## Cd3Hg2Se2Te3 (Cm), +1.6% biaxial strain in the (001) plane, other dimensions held
DFT-PBEsol results
remark: doubtful: it relaxed to a cell whose proportions differ from the given one's by over 8%
energy relative to the unstrained cell: 4.680 meV/atom
mean in-plane stress, positive in tension: 1.540 GPa

## tetragonal CoNi$_4$Ag$_3$ (P4mm), +1.5% equibiaxial strain in (100)
DFT-PBEsol results
lattice constant c: 7.378 Å
density: 9.935 g/cm³
mean distance to the nearest neighbour: 2.480 Å
shortest distance from Ag to its first shell of neighbours: 2.588 Å
longest distance from Ag to its first shell of neighbours: 2.914 Å
strain normal to the (100) plane: -1.887 %